DFT results

At the r2SCAN+rVV10 level, YGa in R-3m shows a magnetic moment of 0.0 μB per atom.

At the the study of a defect in HSE06 (with r2SCAN's lattice and size correction) level, tantalum at the hafnium position (Ta_Hf) in monoclinic hafnia shows a defect's donor level by HSE06, below the conduction-band bottom of 1.26 eV, a defect's acceptor level by HSE06, above the valence-band top of 5.07 eV and a defect's deepest level by HSE06, from the nearer band edge of 1.26 eV.